compound	space group	case	method	remark	result
the gas-phase reaction Bi(vinyl)Cl2 → BiCl2 + vinyl	-	-	a collision-limit estimate on r²SCAN-D4//PBE0-D3(BJ)	not checked against measurements	log₁₀ of the upper-bound high-pressure-limit rate coefficient in s⁻¹ at 200 °C -5.1; log₁₀ of the upper-bound high-pressure-limit rate coefficient in s⁻¹ at 300 °C -1.0; log₁₀ of the upper-bound high-pressure-limit rate coefficient in s⁻¹ at 400 °C 2.0
Pd13Ga5	C2/m	r2SCAN structure, axes b < c < a	DFT (PBEsol)	-	ρλ (constant λ, from direction-averaged σ) 22.2 ×10⁻¹⁶ Ω m²
the gas-phase dissociative ionization e⁻ + WF4(NH2) → WF3(NH2) + F⁺ + 2 e⁻	-	-	PBE0-D3(BJ)//ωB97X-D3(BJ)	not checked against measurements	reaction threshold energy from thermochemistry at 0 K 22.79 eV
amorphous In-Ga-Zn oxide (In:Ga:Zn = 3:1:2)	-	In atom (bonded to 5 O and 1 H; to 6 O without the defect; 1.99 Å from the defect) at an O vacancy holding one H (charge +1; as H on metal; the missing O was bonded to 2 In, 1 Ga and 1 Zn; nearest metals In at 2.0 Å, In at 2.2 Å, Ga at 2.3 Å, Zn at 2.9 Å and Ga at 3.3 Å)	HSE06 on r²SCAN geometries	such values missed their lab check, which had only other elements; a learned potential made the glass; the sign means little, as η is near 1	¹¹⁵In nuclear quadrupole coupling constant (C_Q) 149 MHz
polar orthorhombic ZrO₂ (space group 29) with cation-site Sc at 6.25% and compensating O vacancies on 1.56% of the O sublattice	-	(111) film at +1% biaxial strain, one quasi-random Zr30Sc2O63 cell	DFT (r2SCAN)	not checked against measurements	calculated band gap (counting any defect levels) 3.89 eV
a-In–Ga–Zn–O with cation ratio In:Ga:Zn = 5:1:6	-	O atom (bonded to 1 In, 1 Ga and 2 Zn; 2.79 Å from the defect) at an O vacancy holding two H (charge 0; as two H on metals; the missing O was bonded to 3 In; nearest metals In at 2.0 Å, In at 2.4 Å, In at 2.5 Å, In at 2.6 Å and In at 3.1 Å)	HSE06 on r²SCAN geometries	such values missed their lab check; a learned potential made the glass; includes a lasting rearrangement of the glass	¹⁷O quadrupolar coupling constant C_Q -3.03 MHz
4H-SiC	-	Auᵢ, in its lowest form at each charge	DFT (r2SCAN)	not checked against measurements	relaxation volume ΔV_rel of the +2 charge state, Fermi energy at the valence band edge 17.8 Å^3; charge-state +2 relaxation volume, Fermi level pinned to the conduction band edge 18.5 Å^3; formation energy shift per percent of tensile biaxial (001) strain, q = +2, at EF = EV -498 meV/%; minimum ∂E_form/∂ε over orientations, uniaxial tension along [100] with lateral relaxation, charge state +2, Fermi level at Ev -220 meV/%; strain coefficient of the formation energy (tension positive) for uniaxial loading along [100] with free lateral relaxation, most positive over orientations, charge +2, Fermi level at EV -189 meV/%
amorphous HfO2 with 6.7 OH per nm²	-	(1-ethyl-1,4-cyclohexadiene)(ethylbenzene)ruthenium adsorbed, 1.19 nm² cell	transition-state theory on rev-vdW-DF2//r²SCAN+rVV10	not checked against measurements; crowded by its periodic images; one patch of a glass that a learned potential made	activation energy of non-dissociative desorption at 250 °C (Arrhenius) 1.03 eV; decadic logarithm of the molecular desorption rate constant in s⁻¹ at 150 °C 6.6; decadic logarithm of the molecular desorption rate constant in s⁻¹ at 250 °C 8.9; decadic logarithm of the molecular desorption rate constant in s⁻¹ at 350 °C 10.5; decadic logarithm of the molecular desorption rate constant in s⁻¹ at 450 °C 11.6
a rearranged form of fluorinated β-Ga2O3(010), with terminal F and bridging F, after replacing 1.5 O per nm² by 2 F each	-	1.37 nm² cell	HSE06//r²SCAN+rVV10	-	E_HOMO of the slab's top half (vs. vacuum level) -10.23 eV; conduction band minimum of the slab's upper half relative to vacuum -5.56 eV
a-In–Ga–Zn–O with cation ratio In:Ga:Zn = 5:1:3	-	O atom (bonded to 3 In at 2.06 to 2.10 Å), defect-free, quenched sample 4	DFT (r2SCAN)	such values missed their lab check; a learned potential made the glass	¹⁷O quadrupolar coupling constant C_Q 4.86 MHz; ηQ 0.48
gas-phase ion-pair formation e⁻ + SiMe3(OMe) → SiMe3⁺ + OCH3⁻ + e⁻	-	-	B2GP-PLYP-D3(BJ)//ωB97X-D3(BJ)	not checked against measurements	reaction threshold energy from thermochemistry at 0 K 9.69 eV
gas-phase dissociation NEt → CH3CHN + H	-	parent molecule: ethylnitrene	PBE0-D3(BJ)//ωB97X-D3(BJ)	not checked against measurements	bond dissociation energy (BDE) at 0 K 1.32 eV
tetragonal (P42/nmc) Hf0.5Zr0.5O2 with Mg on 3.12% of the cation sites and compensating vacancies on 1.56% of the O sites	-	clamped to the polar phase's (111) plane at 0% biaxial strain, in its own lowest orientation, one quasi-random Zr16Hf15MgO63 cell	r²SCAN+rVV10	-	effective coordination number of O 3.3; mean O bond length 2.143 Å
cleavage of the AlBr₂–F bond in gas-phase AlFBr₂	-	-	CCSD(T)//ωB97X-D3(BJ)	not checked against measurements	bond dissociation energy (BDE) at 0 K 6.60 eV
amorphous InGaZnO4	-	Zn atom (neighbours O at 1.93, 1.99 and 2.09 Å; H at 1.68 Å; nearest metal Ga at 3.09 Å; 1.68 Å from the defect) at interstitial H (charge -1; as H on metal; nearest metals Zn at 1.7 Å, Ga at 1.7 Å, Zn at 2.7 Å, Ga at 3.2 Å and Ga at 3.2 Å)	HSE06 ΔSCF on r²SCAN geometries	not checked against measurements; a learned potential made the glass; usually not the lowest form at this charge; without the cell's charged background, about 0.2 eV higher per unit of positive charge	zinc 2p core-level binding energy minus its mean value in the film without defects 0.00 eV
Ir(111)-(2×2)-O (θ = 1/4, fcc sites)	-	surface Ir atom (bonded to 9 Ir, and to Br of the adsorbate; 1.2 Å below the adsorbate-free surface's top heavy atom) beside intact adsorbed Br2, coverage 0.98 per nm²	PBEsol ΔSCF on r²SCAN+rVV10 geometries	at best metastable, as a reacted form is lower	BE(Ir 4f7/2) relative to the Fermi edge with single-line experimental calibration 60.49 eV; Ir 4f7/2 core-level shift with respect to the substrate line -0.31 eV
amorphous SiO2 with 4.1 OH per nm²	-	band of the umbrella of CH3 bonded to N (4 modes per cell) at the reacting site after the step O-H* + SiMe2(NMe2)2 → O-SiMe(NMe2)2* + CH4, 1.5 nm² cell	rev-vdW-DF2	not checked against measurements; one small patch, and a learned potential made the glass; the product may have lower forms	per-cell infrared absorption intensity for light polarized normal to the surface 0.9 km/mol
bare Cu(111)	-	reaction Hf(NMe2)4 → C8H23HfN4* + H* (by C-H scission; Hf(NMe2)4 = tetrakis(dimethylamido)hafnium) at a full inhibitor layer of hexafluoroacetylacetone (enol) (bound by Hhfac → C5HO2F6* + ½ H2; 2.7 per nm²), less one molecule per cell,, 1.48 nm² cell, gas at 10 Pa	transition-state theory on optB88-vdW//r²SCAN+rVV10	not checked against measurements; an unconfirmed saddle; the inhibitors move aside, over an unknown barrier; with estimated vibrations	Arrhenius activation energy at 250 °C, relative to the adsorbed state 0.46 eV; log10 k_fwd (k_fwd in s⁻¹, adsorbed reactant) at 250 °C 5.5; log10 of the fraction of impinging molecules that react at 250 °C -2.1
one C atom filling a single Ni vacancy 0.3 Å beneath the Ni/Si-terminated (111) facet of NiSi	-	axes b < a < c, C relaxes off the site	rev-vdW-DF2	-	height of the carbon atom over the uppermost atoms of the pristine surface -0.30 Å; shift of C from its lattice site 1.10 Å; C–Si nearest-neighbour distance 1.87 Å; AIM atomic charge q_C -2.37 e; maximum relaxation distance of any host atom 0.66 Å
ε1-Cu₃Ge	Pmmn	r2SCAN structure, axes a < c < b	r²SCAN + spin-orbit coupling + Boltzmann transport with a constant mean free path	the same calculation in r2SCAN missed its lab check	apparent charge-carrier density from the modulus of the mean Hall constant at 295 K 4.69 ×10²² cm⁻³; μH/λ at 295 K (mean free path λ in nm) 1.39 cm²/(V s)
Co(CH₂CHCH)(CO)₃(ads) → Co(CO)₃(ads) + CH₂CHCH(ads) on Co(0001)	-	-	r²SCAN+rVV10//rev-vdW-DF2	the same calculation in rev-vdW-DF2 missed its lab check; its magnetic state may differ from rev-vdW-DF2's; the saddle is mainly another motion than the bond's breaking	activation energy from the adsorbed reactant 0.29 eV
isolated slab with 6 metal-atom layers built from bulk ferroelectric Pca21 ZrO₂ in the (100) orientation	-	polar axis c, with 1 H2O taken up on each face per 26 Å² cell	r²SCAN+rVV10	this method missed its lab check	surface energy per unit area (mean of both faces, relative to the crystal and free H2O at 0 K) 0.52 J/m2; ΔE_ads per H₂O vs. the bare slab (exothermic if negative) -1.999 eV
gaseous W(CO)4(NH3)	-	name: amminetetracarbonyltungsten	ωB97X-D3(BJ)	-	zero-point energy correction 1.950 eV
gas-phase reaction AlCl3 → AlCl2 + Cl	-	-	ωB97M(2)//PBE0-D3(BJ)	not checked against measurements	BDE at 298 K 479.1 kJ/mol